Computed values

crystal; symmetry; case; theory; computed E_gap [eV]
Tl4ZrTe4; C2/m; (110) surface, 12.1 Å film; hybrid DFT (HSE06); 1.33
tetragonal InAlPt4Hf4Sb2; I-4; -; DFT (r2SCAN); 1.07
trigonal Sn2TaTi3; P-3m1; -; hybrid DFT (HSE06); 0.00
trigonal NiAl8MoTiTa; P3m1; -; DFT-PBEsol; 0.00